{"formula": "biaxially strained H-covered Si(001)-(2×1), ε = +3.0%", "case": "reaction H* + H* → H2(g) (recombinative desorption) at the two atoms of one dimer (Si-H and Si-H), 2.51 nm² surface cell", "xc": "r2SCAN+rVV10", "remark": "this method missed its lab check on barriers", "activation barrier [eV]": 2.67, "energy barrier of the reverse surface reaction, from adsorbed products [eV]": 0.53}
{"formula": "amorphous SiO2 surface bearing 4.1 OH groups per nm²", "case": "reaction OH* + MeSH → SMe* + H2O (MeSH = methanethiol), 1.45 nm² supercell", "xc": "rev-vdW-DF2//r2SCAN+rVV10", "remark": "r2SCAN+rVV10 missed its lab check on barriers; one patch of a glass that a learned potential made; the adsorbed and transition states count from slightly different forms of the surface; the reference surface relaxed to a lower form; the slab has a lower form", "reaction barrier from the adsorbed state [eV]": 1.71}
{"formula": "(0001) surface of β-Si3N4 terminated by NH2 (6.0 nm⁻²) and NH (6.0 nm⁻²)", "case": "etch step (*N)2(*NH)Hf(NH2) + HF(g) + H2O(g) → (*N)2(*NH)HfF + H2O(g) + NH3(g) (HF replacing NH2, with H2O as the proton's relay; Hf in place of the reacting Si atom; the site also has a dative bond to *NH), 1.50 nm² surface cell", "xc": "HSE06-D3(BJ)//r2SCAN+rVV10", "remark": "r2SCAN+rVV10 missed its lab check on barriers; a barrierless path may exist; a higher saddle may lie on the way; the saddle covers only a later part of the step; the saddle may be that of another motion", "ΔE‡ relative to the initial state of the path [eV]": 0.34, "barrier height relative to the separated reactants [eV]": -2.00, "overall activation barrier including desorption (largest uphill energy difference from any state to a later one) [eV]": 1.04}
{"formula": "Si0.5Ge0.5(100)-(2×1):H (1 H per dimer atom)", "case": "reaction Ge-H* + AsH3 → Ge-AsH2* + H2, 1.22 nm² supercell", "xc": "optB88-vdW//r2SCAN+rVV10", "remark": "r2SCAN+rVV10 missed its lab check on barriers; one random arrangement of the alloy", "reaction barrier from the adsorbed state [eV]": 1.69, "TS energy relative to separated reactants [eV]": 1.42}